GGA-PBEsol predicts that Na (Im-3m) (r2SCAN-relaxed structure) has a Fermi velocity averaged over the Fermi surface of 10.3 ×10⁵ m/s.